- a-SiO2 slab with 4.1 surface OH per nm², reaction O-H* + Ru(dmpd)2 → O-Ru(dmpd)* + Hdmpd (Ru(dmpd)2 = bis(2,4-dimethylpentadienyl)ruthenium), cell footprint 1.45 nm², gas pressure set to 10 Pa: transition-state theory on optB88-vdW//r2SCAN+rVV10 (remark: r2SCAN+rVV10 missed its lab check on sticking probabilities; a higher saddle may lie on the way; a lower path may exist; one patch of a glass that a learned potential made; the saddle may be that of another motion; the slab has a lower form) log10(r_net / s⁻¹) per site at 150 °C, competing reactions neglected -4.4, log10(r_net / s⁻¹) per site at 250 °C, competing reactions neglected -0.6, log10(r_net / s⁻¹) per site at 350 °C, competing reactions neglected -0.2, log10(r_net / s⁻¹) per site at 450 °C, competing reactions neglected -0.3